{"formula": "rhombohedral Cs3K3MnBr8", "sg": "R-3m, rhombohedral", "xc": "r²SCAN+U+rVV10", "effective density of states in the valence band at room temperature [cm^-3]": 9.9e+20, "energy separation to the next valence band of the same spin [eV]": 0.00, "energy spacing ΔE between the α- and β-spin valence-band tops [eV]": 0.55}
{"formula": "monoclinic MnFe7(PO4)8", "sg": "Pm, monoclinic", "xc": "r²SCAN+U", "effective density of states in the valence band at room temperature [cm^-3]": 4e+20, "energy separation to the next valence band of the same spin [eV]": 0.19, "energy spacing ΔE between the α- and β-spin valence-band tops [eV]": 0.14}
{"formula": "monoclinic RbTlAgF6", "sg": "C2, monoclinic", "xc": "r2SCAN meta-GGA", "effective density of states in the valence band at room temperature [cm^-3]": 9.8e+20, "energy separation to the next valence band of the same spin [eV]": 0.24, "energy spacing ΔE between the α- and β-spin valence-band tops [eV]": 0.08}
{"formula": "monoclinic PbVWO6", "sg": "C2, monoclinic", "xc": "r²SCAN+U", "effective density of states in the valence band at room temperature [cm^-3]": 1.2e+20, "energy separation to the next valence band of the same spin [eV]": 1.09, "energy spacing ΔE between the α- and β-spin valence-band tops [eV]": 0.28}
{"formula": "rhombohedral Cd3PuO6", "sg": "R-3, rhombohedral", "xc": "r2SCAN meta-GGA", "effective density of states in the valence band at room temperature [cm^-3]": 1e+21, "energy separation to the next valence band of the same spin [eV]": 0.00, "energy spacing ΔE between the α- and β-spin valence-band tops [eV]": 0.65}
{"formula": "trigonal USnCl6", "sg": "P-31c, trigonal", "xc": "r²SCAN+U", "effective density of states in the valence band at room temperature [cm^-3]": 2.1e+19, "energy separation to the next valence band of the same spin [eV]": 0.00, "energy spacing ΔE between the α- and β-spin valence-band tops [eV]": 0.35}
{"formula": "rhombohedral Ba2SrNp3N8", "sg": "R3m, rhombohedral", "xc": "r2SCAN meta-GGA", "effective density of states in the valence band at room temperature [cm^-3]": 1.4e+21, "energy separation to the next valence band of the same spin [eV]": 0.00, "energy spacing ΔE between the α- and β-spin valence-band tops [eV]": 0.02}
{"formula": "rhombohedral Na3GdI3Br3", "sg": "R3, rhombohedral", "xc": "r²SCAN+rVV10", "effective density of states in the valence band at room temperature [cm^-3]": 1.4e+20, "energy separation to the next valence band of the same spin [eV]": 0.00, "energy spacing ΔE between the α- and β-spin valence-band tops [eV]": 0.04}
{"formula": "monoclinic K2RhH2F8", "sg": "P2_1/c, monoclinic", "xc": "r2SCAN meta-GGA", "effective density of states in the valence band at room temperature [cm^-3]": 8.6e+20, "energy separation to the next valence band of the same spin [eV]": 0.00, "energy spacing ΔE between the α- and β-spin valence-band tops [eV]": 0.29}
{"formula": "Li3Ni4SbO8", "sg": "C2/m", "xc": "r²SCAN+U", "effective density of states in the valence band at room temperature [cm^-3]": 4e+19, "energy separation to the next valence band of the same spin [eV]": 0.02, "energy spacing ΔE between the α- and β-spin valence-band tops [eV]": 0.54}
{"formula": "trigonal Cs6Mn3Cl14", "sg": "P3, trigonal", "xc": "r²SCAN+U+rVV10", "effective density of states in the valence band at room temperature [cm^-3]": 9.7e+20, "energy separation to the next valence band of the same spin [eV]": 0.00, "energy spacing ΔE between the α- and β-spin valence-band tops [eV]": 0.86}
{"formula": "NaInWF6", "sg": "P-31c", "xc": "r²SCAN+U", "effective density of states in the valence band at room temperature [cm^-3]": 6.6e+19, "energy separation to the next valence band of the same spin [eV]": 0.18, "energy spacing ΔE between the α- and β-spin valence-band tops [eV]": 1.12}
{"formula": "monoclinic Sr2InPuO6", "sg": "P2_1/c, monoclinic", "xc": "r2SCAN meta-GGA", "effective density of states in the valence band at room temperature [cm^-3]": 1.8e+20, "energy separation to the next valence band of the same spin [eV]": 0.00, "energy spacing ΔE between the α- and β-spin valence-band tops [eV]": 0.98}
{"formula": "trigonal SrInMoF6", "sg": "P-31c, trigonal", "xc": "r²SCAN+U", "effective density of states in the valence band at room temperature [cm^-3]": 6.3e+19, "energy separation to the next valence band of the same spin [eV]": 0.24, "energy spacing ΔE between the α- and β-spin valence-band tops [eV]": 0.47}
{"formula": "monoclinic Ag2TcO2F4", "sg": "C2/m, monoclinic", "xc": "r2SCAN meta-GGA", "effective density of states in the valence band at room temperature [cm^-3]": 3e+20, "energy separation to the next valence band of the same spin [eV]": 0.35, "energy spacing ΔE between the α- and β-spin valence-band tops [eV]": 0.05}
{"formula": "Mn2Nb3VO12", "sg": "Pc", "xc": "r²SCAN+U", "effective density of states in the valence band at room temperature [cm^-3]": 7.5e+20, "energy separation to the next valence band of the same spin [eV]": 0.10, "energy spacing ΔE between the α- and β-spin valence-band tops [eV]": 0.01}
{"formula": "triclinic VOF2", "sg": "P1, triclinic", "xc": "r²SCAN+U", "effective density of states in the valence band at room temperature [cm^-3]": 5.8e+20, "energy separation to the next valence band of the same spin [eV]": 0.02, "energy spacing ΔE between the α- and β-spin valence-band tops [eV]": 1.74}
{"formula": "rhombohedral Cs3Ho3PuS8", "sg": "R-3m, rhombohedral", "xc": "r²SCAN+rVV10", "effective density of states in the valence band at room temperature [cm^-3]": 7.3e+19, "energy separation to the next valence band of the same spin [eV]": 0.00, "energy spacing ΔE between the α- and β-spin valence-band tops [eV]": 0.42}
{"formula": "monoclinic Cs3TiBr6", "sg": "C2/c, monoclinic", "xc": "r²SCAN+U+rVV10", "effective density of states in the valence band at room temperature [cm^-3]": 3.3e+20, "energy separation to the next valence band of the same spin [eV]": 0.00, "energy spacing ΔE between the α- and β-spin valence-band tops [eV]": 1.02}
{"formula": "PaOAt2", "sg": "R3m", "xc": "r²SCAN+rVV10", "effective density of states in the valence band at room temperature [cm^-3]": 3.1e+19, "energy separation to the next valence band of the same spin [eV]": 2.70, "energy spacing ΔE between the α- and β-spin valence-band tops [eV]": 0.74}
{"formula": "triclinic Li6Zr6HCl18", "sg": "P1, triclinic", "xc": "r2SCAN meta-GGA", "effective density of states in the valence band at room temperature [cm^-3]": 1.2e+21, "energy separation to the next valence band of the same spin [eV]": 0.00, "energy spacing ΔE between the α- and β-spin valence-band tops [eV]": 0.05}
{"formula": "orthorhombic K2YbMoO4(PO4)", "sg": "Ibca, orthorhombic", "xc": "r2SCAN meta-GGA", "effective density of states in the valence band at room temperature [cm^-3]": 8.2e+20, "energy separation to the next valence band of the same spin [eV]": 0.00, "energy spacing ΔE between the α- and β-spin valence-band tops [eV]": 0.25}
{"formula": "Co2Mn3Sn(PO4)6", "sg": "P1", "xc": "r²SCAN+U", "effective density of states in the valence band at room temperature [cm^-3]": 9.1e+19, "energy separation to the next valence band of the same spin [eV]": 0.20, "energy spacing ΔE between the α- and β-spin valence-band tops [eV]": 1.04}
{"formula": "trigonal NiMn2O8", "sg": "P-3, trigonal", "xc": "r²SCAN+U+rVV10", "effective density of states in the valence band at room temperature [cm^-3]": 2.3e+20, "energy separation to the next valence band of the same spin [eV]": 0.15, "energy spacing ΔE between the α- and β-spin valence-band tops [eV]": 0.38}